Computed values

crystal  space group  system  theory  result
Y2Ni3  Cmce  -  DFT-PBEsol  average DOS within approximately ±0.2 eV of the Fermi level 0.725 states/eV per atom
SrCd2As2  P-3m1  Li substituting for Cd, 1 in 12  DFT-PBEsol  theoretical largest gap near E_F 0.268 eV; theoretical occupied-unoccupied gap 0.000 eV
In3Ga2P2As3  Cm, No. 8  (010) slab, slab thickness = 6.2 Å  DFT (LDA)  ionization potential (IP) 5.24 eV
La7BiSb2N2  I4/mmm  F substituting for N, 10% F  DFT-r2SCAN  average DOS within approximately ±0.4 eV of the Fermi level 0.788 states/eV per atom